rhombohedral Cs2Ca2TeO6 (0001) (R-3, rhombohedral) by r2SCAN → E_surf 0.2 J/m²